Within DFT (r2SCAN), the Y₂AsSb (112̄0) surface (P6₃/mmc) (8.3 Å slab) is found to have an ionisation energy of 4.04 eV. A 2D sheet of MoSeTe (Imm2) (1-layer slab) was studied in DFT (LDA), where its ionisation energy equals 5.33 eV. the antifluorite dimagnesium carbide (111) surface (18.8 Å slab) was studied in SCAN, where its ionisation energy equals 3.07 eV. Within DFT (r2SCAN), the ZnCdMg₂Se₄ (112̄0) surface (P3m1) (6.3 Å slab) is found to have an ionisation energy of 6.12 eV. Within DFT (LDA), the TlBeBr₃ (001) surface (C2/m) (16.3 Å slab) is found to have an ionisation energy of 6.60 eV. the FeAsSe (001) surface (P2₁/c) (10.8 Å slab) was studied in r²SCAN+rVV10, where its ionisation energy equals 5.19 eV. the AlIn₂N₃ (100) surface (I4̄m2) (10.1 Å slab) was studied in hybrid DFT (HSE06), where its ionisation energy equals 5.81 eV. the SnCd₂Pb₂Se₅ (112̄0) surface (R3̄m) (8.4 Å slab) was studied in TASK, where its ionisation energy equals 4.70 eV.